Simulation summary

DFT (PBE) run on ordered InAs₀.₇₅P₀.₂₅ [P4̄3m, cubic] finished: mixing enthalpy with respect to F4̄3m InAs and F4̄3m InP = 4.910 meV atom⁻¹
WC run on In2AsP [P-4m2] (remark: doubtful: it includes the strain energy of another functional's geometry) finished: mixing enthalpy with respect to F4̄3m InAs and F4̄3m InP = 6.486 meV atom⁻¹